We ran PBEsol on Si: silicon with 1 F and 2 Si added, structure 96b510 and found that its ΔE vs. initial structure is -0.77 eV.